Calculated properties

r2SCAN+U gives Zn2V3O8 (space group R-3m, rhombohedral) an elastic stiffness constant C11 of 317 GPa, an elastic stiffness constant C12 of 117 GPa, an elastic stiffness constant C13 of 104 GPa, an elastic stiffness constant C33 of 207 GPa, an elastic stiffness constant C44 of 30.6 GPa and an elastic stiffness constant C14 of 19.2 GPa.
r2SCAN gives Mg3CoPd2Sn3 (space group P-62m, hexagonal) an elastic stiffness constant C11 of 167 GPa, an elastic stiffness constant C12 of 74.7 GPa, an elastic stiffness constant C13 of 66.1 GPa, an elastic stiffness constant C33 of 106 GPa and an elastic stiffness constant C44 of 40.3 GPa.
r2SCAN gives Ba2Ag3In6 (space group P-62m) an elastic stiffness constant C11 of 72.7 GPa, an elastic stiffness constant C12 of 40.6 GPa, an elastic stiffness constant C13 of 31.2 GPa, an elastic stiffness constant C33 of 63.2 GPa and an elastic stiffness constant C44 of 18.3 GPa.
r2SCAN gives Y2Ir4GaSn3 (space group P-4m2, tetragonal) an elastic stiffness constant C11 of 156 GPa, an elastic stiffness constant C12 of 139 GPa, an elastic stiffness constant C13 of 133 GPa, an elastic stiffness constant C33 of 202 GPa and an elastic stiffness constant C66 of 42.6 GPa.
r2SCAN predicts that Bi3ScCr2O12 (space group C2/c, monoclinic) has an elastic stiffness constant C11 of 154 GPa, an elastic stiffness constant C12 of 55.3 GPa, an elastic stiffness constant C13 of 54.0 GPa, an elastic stiffness constant C22 of 97.1 GPa, an elastic stiffness constant C23 of 43.5 GPa and an elastic stiffness constant C33 of 116 GPa.
r2SCAN gives Cd2B2O5 (space group P-1, triclinic) an elastic stiffness constant C45 of -11.7 GPa, an elastic stiffness constant C46 of 8.2 GPa and an elastic stiffness constant C56 of -5.5 GPa.
r2SCAN predicts that Sc3IrGa3Sn2 (space group P-62m, hexagonal) has an elastic stiffness constant C11 of 144 GPa, an elastic stiffness constant C12 of 58.7 GPa, an elastic stiffness constant C13 of 58.1 GPa, an elastic stiffness constant C33 of 183 GPa and an elastic stiffness constant C44 of 68.0 GPa.
r2SCAN gives Gd2SiO5 (space group C2/c) an elastic stiffness constant C44 of 55.0 GPa, an elastic stiffness constant C55 of 71.6 GPa, an elastic stiffness constant C66 of 43.9 GPa, an elastic stiffness constant C15 of -9.6 GPa, an elastic stiffness constant C25 of -2.1 GPa and an elastic stiffness constant C35 of 24.1 GPa.